DFT results

TeSe2 in #164 by r²SCAN+rVV10 => average Bader volume of Te 22.4 Å^3, average Bader volume of Se 30.0 Å^3
Ce2RbS6 in #71 by r²SCAN+rVV10 => average Bader volume of Rb 27.2 Å^3, average Bader volume of Ce 18.4 Å^3, average Bader volume of S 27.9 Å^3
Pt2PdLa in #123 by r2SCAN meta-GGA => average Bader volume of La 17.2 Å^3, average Bader volume of Pd 17.1 Å^3, average Bader volume of Pt 20.1 Å^3
AgAlMo2O8 in C2/c by r2SCAN meta-GGA => average Bader volume of Ag 19.1 Å^3, average Bader volume of Al 3.2 Å^3, average Bader volume of Mo 10.8 Å^3, average Bader volume of O 15.5 Å^3
BiGaBa2As in #11 by r²SCAN+rVV10 => average Bader volume of Ba 31.0 Å^3, average Bader volume of Ga 25.5 Å^3, average Bader volume of Bi 51.7 Å^3, average Bader volume of As 38.9 Å^3
Hf4FeRh3 in P4/mmm by r2SCAN meta-GGA => average Bader volume of Hf 13.6 Å^3, average Bader volume of Fe 17.5 Å^3, average Bader volume of Rh 21.1 Å^3
C11H6O4 in P-1 by r²SCAN+rVV10 => average Bader volume of C 8.8 Å^3, average Bader volume of H 5.8 Å^3, average Bader volume of O 16.3 Å^3
C8H18N2O4 in #12 by r²SCAN+rVV10 => average Bader volume of C 7.9 Å^3, average Bader volume of H 5.4 Å^3, average Bader volume of O 17.2 Å^3, average Bader volume of N 10.8 Å^3
SnAuNb4B2 in #187 by r2SCAN meta-GGA => average Bader volume of Nb 14.0 Å^3, average Bader volume of Au 23.1 Å^3, average Bader volume of Sn 23.9 Å^3, average Bader volume of B 12.2 Å^3
SnAsSe3 in P63mc by r²SCAN+rVV10 => average Bader volume of Sn 19.3 Å^3, average Bader volume of As 18.2 Å^3, average Bader volume of Se 28.3 Å^3
Bi2BaF11 in #72 by r2SCAN meta-GGA => average Bader volume of Ba 24.3 Å^3, average Bader volume of Bi 12.7 Å^3, average Bader volume of F 16.1 Å^3
Al2Co9Nb in #123 by r2SCAN meta-GGA => average Bader volume of Nb 12.7 Å^3, average Bader volume of Co 13.1 Å^3, average Bader volume of Al 5.5 Å^3
Ba3NSe in #15 by r²SCAN+rVV10 => average Bader volume of Ba 35.1 Å^3, average Bader volume of N 22.4 Å^3, average Bader volume of Se 45.8 Å^3
C14H13BrO4 in #2 by r²SCAN+rVV10 => average Bader volume of C 9.6 Å^3, average Bader volume of H 6.1 Å^3, average Bader volume of O 15.3 Å^3, average Bader volume of Br 34.7 Å^3
Bi3NF6 in #57 by r2SCAN meta-GGA => average Bader volume of Bi 18.5 Å^3, average Bader volume of N 13.2 Å^3, average Bader volume of F 14.2 Å^3
Cd2Au4Ca in #139 by r2SCAN meta-GGA => average Bader volume of Ca 13.8 Å^3, average Bader volume of Au 23.8 Å^3, average Bader volume of Cd 16.6 Å^3
CuPdEuP2 in #119 by r2SCAN meta-GGA => average Bader volume of Eu 17.6 Å^3, average Bader volume of Pd 17.1 Å^3, average Bader volume of Cu 12.3 Å^3, average Bader volume of P 17.8 Å^3
MgInSn2 in P4/mmm by r2SCAN meta-GGA => average Bader volume of Mg 7.7 Å^3, average Bader volume of In 25.6 Å^3, average Bader volume of Sn 34.1 Å^3
UCuCsTe3 in #63 by r²SCAN+rVV10 => average Bader volume of Cs 38.4 Å^3, average Bader volume of Cu 16.4 Å^3, average Bader volume of U 22.3 Å^3, average Bader volume of Te 43.7 Å^3
RbH2I3O9 in #1 by r2SCAN meta-GGA => average Bader volume of Rb 26.3 Å^3, average Bader volume of H 1.5 Å^3, average Bader volume of I 16.3 Å^3, average Bader volume of O 16.5 Å^3
AgCsBr2 in #63 by r²SCAN+rVV10 => average Bader volume of Cs 37.9 Å^3, average Bader volume of Ag 22.5 Å^3, average Bader volume of Br 35.8 Å^3
C13H9N3O4Se in #2 by r²SCAN+rVV10 => average Bader volume of C 9.6 Å^3, average Bader volume of H 5.4 Å^3, average Bader volume of O 17.2 Å^3, average Bader volume of N 12.7 Å^3, average Bader volume of Se 23.1 Å^3
MnVO4 in Cm by r²SCAN+U => average Bader volume of Mn 7.7 Å^3, average Bader volume of V 6.5 Å^3, average Bader volume of O 12.3 Å^3
V2MgO4 in #1 by r²SCAN+U => average Bader volume of Mg 5.0 Å^3, average Bader volume of V 8.1 Å^3, average Bader volume of O 13.4 Å^3
CrRaS2 in #129 by r²SCAN+rVV10 => average Bader volume of Ra 30.1 Å^3, average Bader volume of Cr 12.1 Å^3, average Bader volume of S 29.0 Å^3
ScTe2 in Immm by r²SCAN+rVV10 => average Bader volume of Sc 11.9 Å^3, average Bader volume of Te 34.6 Å^3
Sn3Mg6Ca2 in #189 by r2SCAN meta-GGA => average Bader volume of Ca 17.3 Å^3, average Bader volume of Mg 11.0 Å^3, average Bader volume of Sn 60.2 Å^3
Nb2TeO8 in C2/m by r2SCAN meta-GGA => average Bader volume of Nb 10.6 Å^3, average Bader volume of Te 8.1 Å^3, average Bader volume of O 15.8 Å^3
Ru2CrScC in #123 by r2SCAN meta-GGA => average Bader volume of Sc 10.2 Å^3, average Bader volume of Cr 11.7 Å^3, average Bader volume of Ru 18.1 Å^3, average Bader volume of C 8.6 Å^3
RuMgSb in #129 by r2SCAN meta-GGA => average Bader volume of Mg 6.4 Å^3, average Bader volume of Ru 21.3 Å^3, average Bader volume of Sb 31.0 Å^3
C8H16CuIN4S2 in #15 by r²SCAN+rVV10 => average Bader volume of N 12.8 Å^3, average Bader volume of H 6.0 Å^3, average Bader volume of Cu 17.4 Å^3, average Bader volume of C 8.3 Å^3, average Bader volume of S 27.7 Å^3, average Bader volume of I 47.1 Å^3
SrNpBr6 in R-3 by r²SCAN+U => average Bader volume of Sr 20.2 Å^3, average Bader volume of Np 19.6 Å^3, average Bader volume of Br 41.5 Å^3